Task: estimate the r2SCANh result for AsCa₂Na₂P (space group P4̄m2, tetragonal) (remark: doubtful: it includes the strain energy of another functional's geometry).
Answer: enthalpy of mixing ΔH_mix from the F4̄3m end members NaCaP and NaCaAs 1.920 meV per atom